Calculated properties

RPBE//r2SCAN+rVV10 run on bare rutile-phase TiO₂(110) slab, reaction Ti(HCOO)* + HCOOH(g) → Ti(HCOO)2* + H* (on O) at a top Ti atom (originally bonded to 5 O), 1.15 nm^2 surface supercell (remark: not checked against measurements; a state may be metastable; sensitive to the slab's thickness) finished: reaction energy of the ligand uptake step = 0.40 eV
RPBE//rev-vdW-DF2 run on RhCl(CO)₂* dissociation to RhCl(CO)* + CO* on CO-precovered Rh(111) (7.9 CO nm⁻²), cell cross-section 1.01 nm^2 (remark: an adsorbed state may be short-lived) finished: activation barrier relative to the adsorbed reactant = 0.36 eV
LAK on r2SCAN geometries run on a-InGaZnO (In:Ga:Zn = 3:1:1), H atom (neighbours In at 1.70 Å (which has 3 O); nearest O at 2.33 and 2.49 Å; H at 2.29 Å) at an O vacancy holding two H (charge 0; as two H on metals; the missing O was bonded to 3 In and 1 Ga; nearest metals Ga at 1.8 Å, In at 2.3 Å, In at 2.7 Å, In at 2.7 Å and In at 3.4 Å) (remark: such values missed their lab check, which had only other elements; a learned potential made the glass) finished: electric quadrupole coupling constant C_Q of the ²H nucleus = 0.076 MHz, asymmetry ηQ of the quadrupole coupling tensor = 0.10
HSE06 run on (NH)_S in free-standing monolayer 2H-WS₂ finished: preferred charge state when the Fermi level lies at the middle of the band gap = 0.00 e, sole stable charge state = 0.00 e
HSE06 at r2SCAN's lattice run on 4H-carborundum, O interstitial, 4H phase, -2 charge state, C_3v configuration (remark: further local modes may be missing) finished: interatomic distance d_O–Si from the defect O, averaged over 4 adjacent Si atoms = 1.785 Å
r2SCAN+rVV10 on rescaled rev-vdW-DF2 geometries run on Ge_W in the outermost atomic layer of W(100) (remark: the same calculation in rev-vdW-DF2 missed its lab check on pure metals) finished: Ge_W defect formation energy with chemical potentials from solid Ge and solid W = -1.72 eV, energy of segregation from the corresponding site 4.6 Å deep to this site (negative if favorable) = -3.25 eV
r2SCAN+rVV10 run on H-terminated AlN(0001)-(2×2) with N adatoms, reaction Al(CH3)3(g) + H* → Al(CH3)2* + CH4(g) (exchange with a surface group; the molecule's C atom bonds to the surface group's H atom, and the rest of the molecule stays on the surface) at a surface N adatom, periodic surface cell, 1.00 nm² (remark: not checked against measurements) finished: reaction barrier starting from an intermediate, E_act = 1.52 eV, TS energy vs. separated reactants = -0.30 eV, reverse barrier height with respect to an intermediate = 2.30 eV
RPBE + transition-state theory with r2SCAN vibrations run on CoSi2 in Fm-3m, stoichiometric crystal (remark: the same calculation in r2SCAN missed its lab check on diffusion in compounds; the vibrations may not be converged with the k-points; a lower path may exist) finished: lg D of Si at 100 °C, mass-transport diffusivity rather than tracer diffusivity, D in cm² s⁻¹ = -47.9, lg D of Si at 300 °C, mass-transport diffusivity rather than tracer diffusivity, D in cm² s⁻¹ = -32.3, lg D of Si at 400 °C, mass-transport diffusivity rather than tracer diffusivity, D in cm² s⁻¹ = -27.8
rev-vdW-DF2 run on CHCHCHCHCHC* dissociation to CHCHCCHCHC* + H* at the (0001) surface of cobalt (remark: this method missed its lab check) finished: activation barrier relative to the adsorbed reactant = 0.72 eV
transition-state theory on HSE06-D3(BJ)//r2SCAN+rVV10 run on amorphous SiO₂ surface with a coverage of 4.1 OH/nm², etch step (*O)3SiCl + HF(g) → (*O)2SiClF + *OH (HF breaking the Si-O back bond), at the Si atom initially coordinated to three O at 1.61, 1.63 and 1.64 Å and one Cl at 2.01 Å, breaking the 1.64 Å bond, 1.45 nm² supercell (remark: r2SCAN+rVV10 missed its lab check on barriers; one patch of a glass that a learned potential made; one site of one small amorphous model; the surface is metastable, as it has a lower form) finished: decadic logarithm of the barrier-crossing frequency per vacant site in s⁻¹ from the gas at 1 Torr and 25 °C = -10.9, decadic logarithm of the barrier-crossing frequency per vacant site in s⁻¹ from the gas at 1 Torr and 250 °C = -5.2, decadic logarithm of the barrier-crossing frequency per vacant site in s⁻¹ from the gas at 1 Torr and 600 °C = -2.1, decadic logarithm of the barrier-crossing rate constant in s⁻¹ from the adsorbed state at 25 °C = -10.8, decadic logarithm of the barrier-crossing rate constant in s⁻¹ from the adsorbed state at 250 °C = -1.0, decadic logarithm of the barrier-crossing rate constant in s⁻¹ from the adsorbed state at 600 °C = 4.3
r2SCAN+rVV10 run on amorphous H₁₂Si₁₀₈ (a-Si:H, 10 at.% H), reaction Si-Si + H2O → Si-OH + H-Si of one molecule with one Si-Si bond, at one 2.35 Å bond picked as typical, with the attacked Si bonded to 4 Si, and the leaving Si to 4 Si at angles of 98°, 100° and 102° to the bond, at the transition state (remark: a learned potential made the glass; other bonds change too; the highest of 3 saddles) finished: imag. freq. (rest of host fixed) = 1031 cm-1, internuclear distance r(Si–Si), attacked atom to leaving atom = 2.34 Å, Si···O separation of the attacked centre and the guest molecule's O = 2.90 Å, distance of the transferred hydrogen atom from the molecule's oxygen atom = 1.50 Å, distance between the leaving-group silicon and the transferring hydrogen = 1.80 Å
PBE0-D3(BJ)//ωB97X-D3(BJ) run on dissociative electron attachment to gas-phase PdBr yielding Br⁻ and Pd (remark: not checked against measurements) finished: thermodynamic threshold energy at 0 K = -0.72 eV
PBEsol run on beta-trisilicon tetranitride, Cr hopping between interstitial positions, path: the lowest for long-range travel along one line, charge +1 (remark: the supercell may bias an open shell's anisotropy; not checked against measurements) finished: dE_m/dε for in-plane biaxial strain, (001) plane (ε > 0 in tension) = -14 meV/%, strain derivative of the migration barrier for uniaxial stress along [100] (tensile strain positive) = -4 meV/%
HSE06 run on wurtzite AlN with Ca on 4.17% of the cation sites and Zr on 4.17% of the cation sites, stress-free, one quasi-random Al44Ca2Zr2N48 cell, single domain (remark: not checked against measurements) finished: piezoelectric constant e33 = 1.75 C/m2, piezoelectric constant e31 = -0.63 C/m2, piezoelectric constant e15 = -0.33 C/m2, effective piezoelectric stress coefficient e31,f of a clamped film = -1.26 C/m2
ωB97X-D3(BJ) run on gaseous SiCl(OMe)3, name: chlorotrimethoxysilane finished: ZPVE = 3.583 eV
r2SCAN run on CuAl2 in I4/mcm, free-standing 0.8 nm diameter [100] nanowire, 21 atoms per repeat, as Al14Cu7 finished: N_broken/N_bulk for bonds no longer than 3.06 Å in the ideal cut = 32 %, proportion of under-coordinated atoms in the unrelaxed, as-cut geometry = 76 %